A Bi-on-Ga substitution in monoclinic Ga2O3 (4i site at (0.34, 0, 0.19), under the growth conditions most favorable for the defect) was studied in r²SCAN with HSE06 band edges (remark: further charges may be stable), where its E_form (EF at midgap) equals 1.92 eV.
A H interstitial in hexagonal CdS (P63mc, no. 186) was studied in DFT-HSE06 (remark: further charges may be stable), where its (+/−) charge transition level above the VBM equals 2.13 eV and its (+/−) charge transition level below the CBM equals 0.04 eV.
Within r²SCAN+rVV10 with HSE06 band edges, a K monovacancy in tetragonal KCdSb (P4/nmm, no. 129) is found to have a (0/−) charge transition level above the VBM of 0.03 eV and a (0/−) charge transition level below the CBM of 0.34 eV.
Within r²SCAN with HSE06 band edges, an O monovacancy in monoclinic Sr3MoO6 (P21/c, no. 14) (4e Wyckoff site, (x, y, z) = (0.18, 0.05, 0.28)) (remark: further charges may be stable; From another starting structure this defect rearranged the whole cell, so a lower form exists, its energies are upper limits, and its levels may be wrong) is found to have a full width at half maximum of the emission band at 300 K for hole capture at charge +1 of 0.64 eV.
A random mixed crystal of PbSe0.489S0.511 (Fm-3m, no. 225) was studied in r²SCAN+rVV10, where its mixing energy equals 5.7 meV atom⁻¹, its alloy interaction parameter equals 0.046 eV per shared site, its mass density equals 7.90 g/cc and its volume in excess of the Vegard's law prediction equals 0.1 %.
3R β-CuSCN (11-20) (R3m, no. 160) (CuSCN-terminated, with CuSCN beneath) was studied in DFT-r2SCAN, where its surface relaxation Δz of the outer Cu atoms (relative to the slab center, outward positive) equals -0.71 angstrom, its surface relaxation Δz of the outer N atoms (relative to the slab center, outward positive) equals -0.33 angstrom, its surface relaxation Δz of the outer C atoms (relative to the slab center, outward positive) equals -0.15 angstrom and its surface relaxation Δz of the outer S atoms (relative to the slab center, outward positive) equals 0.18 angstrom.
Within CCSD(T) embedded in RPA+, Ge_i migration in Si (diamond-cubic, charge state 0) is found to have an energy barrier for migration in three dimensions of 0.45 eV.
A F monovacancy in monoclinic SrY2F8 (C2/m, no. 12) (8j position, fractional coordinates 0.19, 0.14, 0.57, at the defect's most favourable allowed chemical potentials) was studied in r²SCAN with HSE06 band edges (remark: further charges may be stable), where its formation energy (charge +1, Fermi level at VBM) equals -6.66 eV, its formation energy (charge 0, Fermi level at VBM) equals 0.88 eV and its formation energy (charge -1, Fermi level at VBM) equals 9.07 eV.
L12 LaSn3 (100) (Pm-3m, no. 221) (terminated by 2 Sn, with LaSn beneath) was studied in DFT-r2SCAN, where its E_vac − EF equals 4.5 eV.
Within r²SCAN+U+rVV10 on a learned potential's paths, Cl vacancy hopping in orthorhombic Cs2NaCoCl6 (Immm, no. 71) (ion charge: -1, path: the easiest) is found to have a migration energy barrier of 0.77 eV.
Within r²SCAN with HSE06 band edges, a Fe-on-Y substitution in orthorhombic Y2S3 (Pnma, no. 62) (direct coordinates 0.01 0.25 0.19, Wyckoff symbol 4c) is found to have a (2+/0) charge transition level above the VBM of 0.24 eV, a (2+/0) charge transition level below the CBM of 1.22 eV, a (0/−) charge transition level above the VBM of 0.95 eV and a (0/−) charge transition level below the CBM of 0.50 eV.
Within r²SCAN+U on a learned potential's paths, O vacancy hopping in orthorhombic Fe4O5 (Cmcm, no. 63) (ion charge: -2, path: the easiest that leads in all three directions) is found to have an energy barrier for 3D migration of 1.26 eV.
Within r²SCAN with HSE06 band edges, a vanadium self-interstitial in zircon ScVO4 (remark: further charges may be stable) is found to have a full width at half maximum of the emission band at 300 K for hole capture at charge +2 of 0.53 eV.
An Er-on-Sr substitution in orthorhombic Sr2PO3N (Pnma, no. 62) (Wyckoff 4c, x = 0.01, y = 0.25, z = 0.2, in the chemical potential limit that most favors the defect) was studied in r²SCAN with HSE06 band edges (remark: further charges may be stable), where its E_form (EF at midgap) equals 0.81 eV.
Within r²SCAN+U, rhombohedral SrNiF6 (10-10) (R-3m, no. 166) (terminated by F (out of 3 F), with 2 F (out of 3 F) and SrNi beneath) is found to have a surface energy σ of 0.3 J m-2.
The (110) surface of Sr3Cu2O5 (Immm) (ending in 2 O over Sr3Cu2O3, from the bulk band edges) was studied in DFT-HSE06, where its ionisation energy equals 6.0 eV.
Within DFT-r2SCAN, a random mixed crystal of BaAl2GeSi (I4/mmm, no. 139) is found to have an avg. NN spacing (Al–Ge) of 2.58 angstrom and an avg. NN spacing (Al–Si) of 2.54 angstrom.
A H interstitial in orthorhombic NaCuZrS3 (Cmcm, no. 63) was studied in DFT-HSE06 (remark: further charges may be stable), where its (+/−) charge transition level above the VBM equals 1.31 eV and its (+/−) charge transition level below the CBM equals 0.09 eV.
Within DFT-r2SCAN, rhombohedral La2Ni3Ru (01-12) (R-3m, no. 166) (terminated by half a layer of La, with 2 Ni beneath and, on the other side, terminated by half a layer of La, with NiRu beneath) is found to have an average surface energy of 1.19 J m-2 and a mean tensile surface stress τ (in-plane average) of 2.0 N/m.
A vanadium-on-Be substitution in B3 BeS was studied in DFT-HSE06, where its (+/0) charge transition level above the VBM equals 2.09 eV, its (+/0) charge transition level below the CBM equals 2.00 eV, its (0/−) charge transition level above the VBM equals 4.01 eV and its (0/−) charge transition level below the CBM equals 0.08 eV.
A neutral Al monovacancy in cubic Fe2AlGe (Fm-3m, no. 225) (Al-rich limit) was studied in DFT-r2SCAN (remark: ends as Fe on Al's site beside a vacancy of Fe), where its defect formation energy equals 0.3 eV.
Within r²SCAN+rVV10 with HSE06 band edges, a Se monovacancy in monoclinic AgGaTeSe (Cc, no. 9) (at the defect's most favorable μ limit) is found to have an E_form (EF at midgap) of 1.93 eV.
An Al monovacancy in chalcopyrite GaAlN2 was studied in DFT-HSE06, where its (2−/3−) charge transition level above the VBM equals 2.97 eV and its (2−/3−) charge transition level below the CBM equals 1.26 eV.
tetragonal BaY2PtO5 (100) (P4/mbm, no. 127) (Y-terminated, with 2 O beneath, from the bulk band edges) was studied in DFT-HSE06, where its electron affinity χ equals 0.3 eV.